## MnPt3B (Pm-3m)
r2SCAN meta-GGA results
total magnetic moment per atom: 0.00 μ_B/atom

## Cu2Au (P-3m1, no. 164)
r2SCAN meta-GGA results
total magnetic moment per atom: 0.00 μ_B/atom

## CdZn11W12O48 (C2, no. 5)
r²SCANh results
total magnetic moment per atom: 0.00 μ_B/atom

## BaCr2As2 (I4/mmm, no. 139)
r2SCAN meta-GGA results
total magnetic moment per atom: 0.00 μ_B/atom

## Gd2Ni2Al (Immm, no. 71)
r2SCAN meta-GGA results
remark: the magnetic order is undecided
total magnetic moment per atom: 0.00 μ_B/atom

## Sr3Ga2O6 (R-3, no. 148)
r²SCAN+rVV10 results
total magnetic moment per atom: 0.00 μ_B/atom

## CdSn7Nb8O28 (C2, no. 5)
r²SCANh results
total magnetic moment per atom: 0.00 μ_B/atom

## α-mercurous molybdate
r²SCAN+D4 results
total magnetic moment per atom: 0.00 μ_B/atom

## PbLa7Y24O48 (R-3, no. 148)
HSE06 hybrid DFT results
remark: the magnetic order is undecided
total magnetic moment per atom: 0.01 μ_B/atom

## FeZn (P4/nmm, no. 129)
r2SCAN meta-GGA results
total magnetic moment per atom: 0.00 μ_B/atom

## ZrGeO3 (R-3, no. 148)
r²SCAN+rVV10 results
total magnetic moment per atom: 0.00 μ_B/atom

## TiMoGaC (P-3m1, no. 164)
r2SCAN meta-GGA results
total magnetic moment per atom: 0.00 μ_B/atom

## MgIrF6 (R-3, no. 148)
r2SCAN meta-GGA results
remark: the magnetic order is undecided
total magnetic moment per atom: 0.12 μ_B/atom

## hexagonal Mn5Si3 (P63/mcm, no. 193)
r2SCAN meta-GGA results
total magnetic moment per atom: 1.75 μ_B/atom

## HgInAsTe (R3m, no. 160)
r²SCAN+rVV10 results
total magnetic moment per atom: 0.00 μ_B/atom

## CaFe2As2 (I4/mmm)
r2SCAN meta-GGA results
total magnetic moment per atom: 0.00 μ_B/atom

## In12RhV3O28 (P1, no. 1)
r2SCAN meta-GGA results
total magnetic moment per atom: 0.00 μ_B/atom

## Ag2CdGeSe4 (Pc)
r²SCAN+rVV10 results
total magnetic moment per atom: 0.00 μ_B/atom

## YPdSn (P-62m, no. 189)
r2SCAN meta-GGA results
total magnetic moment per atom: 0.00 μ_B/atom

## lithium orthotellurate (R-3, no. 148)
HSE06 hybrid DFT results
total magnetic moment per atom: 0.00 μ_B/atom

## K2AgTaS4 (Fddd)
r²SCAN+rVV10 results
total magnetic moment per atom: 0.00 μ_B/atom

## TeSeO4 (Ima2, no. 46)
HSE06 hybrid DFT results
total magnetic moment per atom: 0.00 μ_B/atom

## barium metatantalate (P-31m, no. 162)
HSE06 hybrid DFT results
total magnetic moment per atom: 0.00 μ_B/atom

## Ca3MgTe4 (P4/mmm, no. 123)
r²SCAN+rVV10 results
total magnetic moment per atom: 0.00 μ_B/atom